With r²SCAN+SOC, we obtain for Ca_Ta (12-fold site) in Ta3B2 [P4/mbm] (1/18 substitution) a substitution energy of 4.56 eV. Calculations on Ag_Mg (next to 2 Au, 4 Mg and 6 Pt) in Mg6Pt5Au [P2/m] (1/12 substitution) with r2SCAN yield a substitution energy of 1.39 eV. With r²SCAN+rVV10, we obtain for Cu_Ir in Ti6IrPd [Pm-3] (1/4 substitution) a substitution energy of 2.02 eV. Calculations on Pb_In in ordered In0.4Ga0.4Al0.2As [I-4m2] (1/6 substitution) with PET-MAD-S 1.6 (machine-learned potential) yield a substitution energy of 1.28 eV. Calculations on Cd_In in Au3In3Sb [R-3] (1/12 substitution) with PBEsol yield a substitution energy of 0.10 eV. Calculations on Pb_In (site 3 of 3) in Ba2Mg3In4Al [P-4m2] (1/16 substitution) with optPBE-vdW (remark: doubtful: it includes the strain energy of another functional's geometry) yield a substitution energy of -0.08 eV. Calculations on Si substituting for Se (site 3 of 4) in 6R-TaSe2 [R3m] (1 in 16) with rVV10 yield a substitution energy of 2.44 eV. With OFR2, we obtain for Lu_Yb in YbBr2 (ytterbium(II) bromide) [Pbcn] (1/8 substitution) (remark: doubtful: a missing or small moment may come from starting with too little spin, or none) a substitution energy of 3.10 eV. With MACE-MPA-0 (machine-learned potential), we obtain for As_N in Hf3ZrCN3 [Pm-3m] (1/12 substitution) a substitution energy of 4.65 eV. Calculations on Cu substituting for Ta in TaSi2 [P3212] (1 in 9) with HSE06 (remark: doubtful: it includes the strain energy of another functional's geometry) yield a substitution energy of 3.58 eV. Calculations on Cl_Se (site 2 of 4) in NbW3Se8 [Pmm2] (1/16 substitution) with SG4 (remark: doubtful: it includes the strain energy of another functional's geometry) yield a substitution energy of 0.62 eV. Calculations on I_Se (site 2 of 4) in TiMo3Se8 [P-6m2] (1/24 substitution) with r²SCAN+D3(BJ) yield a substitution energy of 1.44 eV. With HSE06, we obtain for Bi_Cu in Sr2CuO3 (distrontium cuprate) [Immm] (1/5 substitution) a substitution energy of 0.97 eV. With mBEEF, we obtain for Bi_Se (next to 1 Mo and 2 W) in W2TiMoSe8 [Pmm2] (1/16 substitution) (remark: doubtful: it includes the strain energy of another functional's geometry) a substitution energy of 2.18 eV. Calculations on P_Se (site 3 of 6) in Hf2Se3 [Cc] (1/24 substitution) with BEEF-vdW (remark: doubtful: it includes the strain energy of another functional's geometry) yield a substitution energy of 0.17 eV. Calculations on Cd substituting for In in Y2Sc3InN6 [P4mm] (1 in 4) with r²SCAN+SOC (remark: doubtful) yield a substitution energy of 1.30 eV. Calculations on Mg_Ag in Pt6AgIn [P4/mmm] (1/4 substitution) with HSE06 yield a substitution energy of -2.67 eV. Calculations on Sb_As (site 4 of 7) in ordered InP0.125As0.875 [Cm] (1/21 substitution) with N12 (remark: doubtful: it includes the strain energy of another functional's geometry) yield a substitution energy of 0.40 eV. With r²SCAN+D3(BJ)-ATM, we obtain for Br_Te in Zr6RuTe2 [P31m] (1/6 substitution) a substitution energy of 1.45 eV. Calculations on Se_Si in eulytite (bismuth orthosilicate) (1/6 substitution) with HSE06 (remark: doubtful: it includes the strain energy of another functional's geometry) yield a substitution energy of 8.33 eV. Calculations on C substituting for S in Y8BTe4S3 [R-3m] (1 in 6) with r2SCAN yield a substitution energy of 3.25 eV. With HSE06, we obtain for Ir substituting for Zr in ZrV2O7 [Pa-3] (1 in 4) a substitution energy of 9.50 eV. Calculations on In_Zn (site 1 of 2) in Mg8LaZn4 [I4/mmm] (1/16 substitution) with SevenNet-0 (machine-learned potential) yield a substitution energy of -0.13 eV. With SevenNet-l3i5 (machine-learned potential), we obtain for Ba_Ca in CaPd2Sb [Pnma] (1/8 substitution) a substitution energy of 0.20 eV. Calculations on Hf_Ti (12-fold site) in Ti4Ga2AlGe5 [C2] (1/16 substitution) with r2SCAN yield a substitution energy of -0.25 eV. With PBEsol, we obtain for As substituting for Si (site 5 of 7) in Si11C [Pmm2] (1 in 44) a substitution energy of -0.04 eV. With PBEsol, we obtain for Pd substituting for Ag (site 1 of 3) in Sr2Ag4SnGe3 [C222] (1 in 12) a substitution energy of -0.82 eV. Calculations on Ti substituting for Sc (site 1 of 3) in Sc5ZrRh4 [P4/mmm] (1 in 20) with PBEsol yield a substitution energy of 0.63 eV. Calculations on Bi_Ge in ordered Ge0.125Si0.875 [P-4m2] (1/4 substitution) with PBEsol yield a substitution energy of 1.49 eV. With HSE06, we obtain for Ge_As in Zr6FeAs2 [P31m] (1/6 substitution) (remark: doubtful: the cells may differ in a second way, such as a distortion that only some of them made, so their differences needn't come from the stated change) a substitution energy of 0.98 eV. With HSE06, we obtain for P_Se (next to 1 Sb and 2 Y) in K2YSbSe4 [P2/m] (1/16 substitution) (remark: doubtful: it includes the strain energy of another functional's geometry) a substitution energy of 2.62 eV. Calculations on P_Si (site 7 of 7) in Sn3Ge2Si7 [P3m1] (1/21 substitution) with SevenNet-0 (machine-learned potential) yield a substitution energy of -0.34 eV.